We ran PBE0-D3(BJ)//ωB97X-D3(BJ) on the ligand redistribution GeH₄(g) + AlI₃(g) → GeH₃I(g) + AlHI₂(g) (remark: not checked against measurements) and found that its heat of reaction ΔH at 298 K is 63.9 kJ/mol.
We ran PW6B95-D3(BJ)//ωB97X-D3(BJ) on the vapour-phase ligand metathesis Pt(CH₃)₂(1,5-C8H12) + TiCl₄ → Pt(CH₃)Cl(1,5-C8H12) + Ti(CH₃)Cl₃ (cod: 1,5-cyclooctadiene) (remark: not checked against measurements) and found that its heat of reaction ΔH at 298 K is 31.9 kJ/mol.